Calculated properties

crystal	symmetry	system	method	result
CLYC (Cs₂LiYCl₆)	-	+2% uniaxial strain along [110], other dimensions held	r²SCAN	nearest-neighbor distance averaged over all atoms 2.845 Å; shortest Y nearest-neighbour distance 2.639 Å; maximum distance from Y to its first-shell neighbors 2.642 Å
Ag₃Cu₃Sn₂	Pm	+4.5% shear strain between [010] and [100]	PBEsol	nearest-neighbor distance averaged over all atoms 2.721 Å; shortest Ag nearest-neighbour distance 2.693 Å; maximum distance from Ag to its first-shell neighbors 3.128 Å
MgCdPI	P3m1	+1% biaxial strain in the (0001) plane, other dimensions held	PBE+D3(BJ)	nearest-neighbor distance averaged over all atoms 2.570 Å; shortest P nearest-neighbour distance 2.410 Å; maximum distance from P to its first-shell neighbors 2.535 Å
VNiSi	F-43m	on the lattice of TaNiSi	PBE	nearest-neighbor distance averaged over all atoms 2.454 Å; average V-site bond length (4 nearest neighbors) 2.454 Å